| formula | space group | system | method | remark | result |
|---|---|---|---|---|---|
| Ru2 Si1 | Pnma, No. 62 | Si interstitial | r²SCAN + dilute-defect thermodynamics | not checked against measurements; a host atom left its site as it relaxed; may depend on the cell's size | effective defect formation energy in the stoichiometric compound at low temperature 3.09 eV |
| Si(110) covered by a monolayer of hydrogen (one atom bound to each uppermost Si) | - | B2H6 adsorbed, 1.25 nm² supercell, gas pressure 10 Pa | transition-state theory on ωB97M-V//r²SCAN+rVV10 | not checked against measurements | base-10 logarithm of the equilibrium fractional coverage of the intact adsorbate at 250 °C, without reactions -8.5 |
| InGaZnO₄ in the amorphous phase | - | O atom (bonded to 2 In and 2 Zn; 3.67 Å from the defect) at interstitial H (charge -1; as H on metal; nearest metals Zn at 1.7 Å, In at 1.8 Å, Zn at 2.8 Å, In at 2.8 Å and Ga at 2.9 Å) | r2SCAN | such values missed their lab check; a learned potential made the glass; usually not the lowest form at this charge | ¹⁷O NMR quadrupolar coupling parameter C_Q -3.06 MHz; asymmetry parameter η of the electric field gradient tensor 0.65 |
| the (20-21) twin boundary in WC-type MoP | - | - | LAK + Landauer transport | the same calculation in r2SCAN missed its lab check on pure metals' clean boundaries | AR 1.82 fΩ m²; R̄ 53.0 %; areal Landauer conductance 0.2914 ×10¹⁵ S/m² |
| [Zn(C₃H₁₀N₂)(H₂O)₄]²⁺ complex in water | - | octahedral, singlet, ligand bound by 2 amine N; ligand, in any protonation state: 1,3-diaminopropane | B3LYP-D4/C-PCM with no outer waters | - | O–H bond length for the most positively charged H 0.971 Å; zero point energy E_ZP 632.8 kJ/mol; Zn coordination number 6 |
| one adsorbed Mo atom on the bare (100) surface of TiC | - | - | rev-vdW-DF2 | the same calculation in r2SCAN+rVV10 missed its lab check on metal adatoms | E_b of the adatom relative to the free atom (negative = bound) -4.151 eV |
| beta-gallia | - | C interstitial, charge +2, C1 symmetry, atom: the defect's C, with 2 O and 1 Ga as neighbours | r2SCAN | - | ω_E (stiffest axis, all other atoms clamped) 1214 1/cm; middle principal Einstein frequency of the atom with the rest of the lattice held fixed 1096 1/cm; lowest vibrational wavenumber from the single-atom partial Hessian (all other atoms frozen) 457 1/cm |
| Al3 Hf1 | I4/mmm, No. 139 | N interstitial, D0₂₂ phase | r2SCAN | - | point-defect relaxation volume from a 256-site supercell calculation 6.4 Å3; minimum interatomic distance between the defect atom and Al 1.99 Å; QTAIM charge of the N defect atom -2.44 e |
| bare tungsten(110) | - | reaction Hf(NMe2)4 → Hf(NMe2)3* + NMe2* (Hf(NMe2)4 = tetrakis(dimethylamido)hafnium) at a full inhibitor layer of chlorotrimethylsilane (bound by SiMe3Cl → SiC3H9* + Cl*; 2.0 per nm²), surface cell area 1.48 nm² | rev-vdW-DF2//r²SCAN+rVV10 | not checked against measurements; a product has no bond to the surface, and might desorb; the inhibitors move aside, over an unknown barrier | reaction energy to the adsorbed products, relative to the separated reactants -0.93 eV |
| reaction MoF6(g) + (CH3)2NNH2(g) → Mo(s) + 2 HCN(g) + 6 HF(g) | - | - | CCSD(T) with measured sublimation enthalpies | - | ΔH_298K for the reaction 0.81 eV |
| ruthenium metal (202̄1) | P6₃/mmc, No. 194 | vicinal surface without reconstruction, (101̄0) terraces ending in two closely spaced planes, edge termination ranked second in stability by PBEsol, whose most undercoordinated atom is 6-coordinate Ru | LDA on rescaled PBEsol geometries | not checked against measurements | surface energy σ 4.0 J/m² |
| amorphous oxide with a metal composition of In:Ga:Zn = 2:1:1 | - | In atom (bonded to 5 O and 1 H; to 5 O without the defect; 2.03 Å from the defect) at interstitial H (charge -1; as H on metal; nearest metals Ga at 1.8 Å, In at 2.0 Å, Zn at 2.5 Å, In at 3.1 Å and Ga at 3.2 Å) | r2SCAN | not checked against measurements; a learned potential made the glass; usually not the lowest form at this charge; without the cell's charged background, about 0.2 eV higher per unit of positive charge; with the core hole its sign may differ | In 1s XPS binding energy shift (initial-state approximation) referenced to the mean of all In sites in the defect-free film 0.28 eV; defect-induced initial-state shift in the In 1s binding energy of the same atom 0.14 eV |
| YPt2Si2 | I4/mmm | r2SCAN structure | r²SCAN + SOC + Boltzmann transport with a constant mean free path | the same calculation in r2SCAN missed its lab check | ordinary Hall effect (OHE) coefficient in a weak a-axis magnetic field at 295 K (negative for electrons) 2.06 ×10⁻¹⁰ m³/C; R_H (ordinary, B → 0, B ∥ c, T = 295 K, negative if electron-like) -0.084 ×10⁻¹⁰ m³/C; ordinary ⟨R_H⟩ (295 K, B → 0, orientation average) 1.34 ×10⁻¹⁰ m³/C |
| wurtzite Al₀.₆₇Sc₀.₃₃N containing 16.7 at.% gallium relative to total cations | - | uniform switching path through layered-hexagonal, (0001) film, ε_biax = +2%, one quasirandom Al₂₄Sc₁₆Ga₈N₄₈ cell | r²SCAN+rVV10 | not checked against measurements | polarization reversal barrier 152.8 meV per formula unit; relative energy of the reversed state (initial state = 0, dopants not redistributed) 2.7 meV per formula unit |
| hydroxylated α-Al2O3(0001), with 15.3 bridging OH per nm² | - | band of the umbrella of CH3 bonded to Si (3 modes per cell) at the reacting site after the step O-H* + SiMe3(NMe2) → O-SiMe3* + HNMe2, 1.4 nm² cell | r²SCAN+rVV10 | such values missed their lab check in r2SCAN+rVV10; the product may have lower forms | harmonic frequency ω of the band's lowest-frequency mode 1235 1/cm; highest harmonic normal-mode frequency within the band 1251 1/cm; harmonic vibrational wavenumber for light polarised along the surface normal 1250 1/cm; harmonic IR band position for light polarized parallel to the surface 1238 1/cm |
| cobalt metal | Fm3̄m, No. 225 | unsupported 0.4-nm-thick nanosheet with (111) faces, made, 2-layer slab at 300 K, current in the [101̄] direction | r²SCAN on rescaled PBEsol geometries | not checked against measurements | ballistic conductance per width G/W at -0.2 eV relative to the Fermi level 5.87 G₀/nm; ballistic conductance per width G/W at -0.1 eV relative to the Fermi level 5.73 G₀/nm; ballistic conductance per width G/W at +0.1 eV relative to the Fermi level 5.31 G₀/nm; ballistic conductance per width G/W at +0.2 eV relative to the Fermi level 5.42 G₀/nm |